We ran hybrid DFT (HSE06) on an H interstitial near the Al2SiO5/GaN(0001) interface (2.4 Å into the GaN from interface 2, the N face, (000-1), of GaN against Al2SiO5, bonded to 1 Ga + 1 N at charge +1, bonded to 2 Ga at charge -1) (remark: one site in one model; one charge is only metastable; this method missed its lab check; includes rebonding) and found that its mass-weighted distortion ΔQ (+1/-1) is 7.8 amu^½ Å.
When F on O's site in Si2N2O (space group Cmc21) (net spin 0 μB at charge +1 and 1 μB at charge 0) is calculated with hybrid DFT (HSE06) (remark: one charge is never the lowest (negative U)), the total mass-weighted distortion ΔQ (+1/0) is 5.53 amu^½ Å and the largest single-atom relaxation between charge states +1 and 0 is 0.96 angstrom.
We ran HISS on C incorporated on the La sublattice (CLa) in A-lanthana (net spin 2 μB at charge -3 and 1 μB at charge -4) (remark: the same atoms are lower as another defect) and found that its total mass-weighted distortion ΔQ (-3/-4) is 3.30 amu^½ Å and its largest single-atom relaxation between charge states -3 and -4 is 0.16 angstrom.
We ran DFT (r2SCAN) on Zr incorporated on the Sc sublattice (ZrSc) in bixbyite scandia (on the Sc site with 6 O neighbours at a mean 2.12 Å, net spin 1 μB at charge 0 and 0 μB at charge -1) (remark: one charge is never the lowest (negative U)) and found that its total mass-weighted distortion ΔQ (0/-1) is 1.89 amu^½ Å and its largest single-atom relaxation between charge states 0 and -1 is 0.12 angstrom.
We ran hybrid DFT (HSE06) on Mg on Si's site next to interstitial C in 4H-SiC (space group P63mc) (on the quasi-cubic site of Si, net spin 1 μB at charge -1 and 0 μB at charge -2) and found that its total mass-weighted distortion ΔQ (-1/-2) is 0.87 amu^½ Å and its largest single-atom relaxation between charge states -1 and -2 is 0.08 angstrom.
When oxygen interstitial near the heterointerface of an amorphous Al2O3 film on amorphous SiO2 (0.9 Å into the amorphous Al2O3 from interface 2, bonded to 4 Al at charge +2, bonded to 4 Al at charge -2) is calculated with hybrid DFT (HSE06) (remark: one site in one model; the defect moves or rebonds away from this site; this method missed its lab check; includes rebonding), the mass-weighted distortion ΔQ (0/-2) is 9.5 amu^½ Å.
When Al incorporated on the Hf sublattice adjacent to Al incorporated on the Hf sublattice (AlHf–AlHf) in monoclinic hafnia (net spin 0 μB at charge 0 and 1 μB at charge -1, in a metastable form at charge -1) is calculated with DD-r²SCAN (remark: one charge is never the lowest (negative U)), the total mass-weighted distortion ΔQ (0/-1) is 5.48 amu^½ Å and the largest single-atom relaxation between charge states 0 and -1 is 0.60 angstrom.
When missing O atom near the interface of amorphous La2O3 with amorphous SiO2 (6.0 Å into the amorphous SiO2 from interface 1, at a site bonded to 2 Si) is calculated with hybrid DFT (HSE06) (remark: one site in one model; one charge is only metastable; this method missed its lab check; includes rebonding), the mass-weighted distortion ΔQ (0/-2) is 15.0 amu^½ Å.
We ran HISS on a substitutional Au dopant adjacent to the vanadium interstitial in diamond cubic silicon (net spin 2 μB at charge +2 and 1 μB at charge +1) (remark: may be a broken-symmetry spin state) and found that its total mass-weighted distortion ΔQ (+2/+1) is 1.34 amu^½ Å and its largest single-atom relaxation between charge states +2 and +1 is 0.09 angstrom.
We ran DFT (r2SCAN) on B incorporated on the Si sublattice adjacent to O incorporated on the N sublattice (BSi–ON) in beta-silicon nitride (on the N site with 3 Si neighbours at a mean 1.74 Å, net spin 1 μB at charge -1 and 0 μB at charge -2, in a metastable form at charge -1) (remark: one charge is never the lowest (negative U); the pair isn't bound at some charges) and found that its total mass-weighted distortion ΔQ (-1/-2) is 2.06 amu^½ Å and its largest single-atom relaxation between charge states -1 and -2 is 0.21 angstrom.
When Mg incorporated on the Zr sublattice (MgZr) in m-zirconium dioxide (net spin 0 μB at charge 0 and 1 μB at charge -1) is calculated with hybrid DFT (HSE06) (remark: one charge is never the lowest (negative U)), the total mass-weighted distortion ΔQ (0/-1) is 5.28 amu^½ Å and the largest single-atom relaxation between charge states 0 and -1 is 0.84 angstrom.
When Zn incorporated on the Ga sublattice adjacent to a Ga vacancy (ZnGa–VGa) in zinc-blende gallium(III) arsenide (net spin 0 μB at charge -2 and 1 μB at charge -3) is calculated with DFT (r2SCAN) (remark: the same atoms are lower as another defect; the spin is unsure; the pair isn't bound at some charges), the total mass-weighted distortion ΔQ (-2/-3) is 1.94 amu^½ Å and the largest single-atom relaxation between charge states -2 and -3 is 0.12 angstrom.